DFT results

With MACE-MPA-0 (machine-learned potential), we obtain for Pd6Ge2Si in P-62m a mean atomic volume of 15.1 Å³/atom.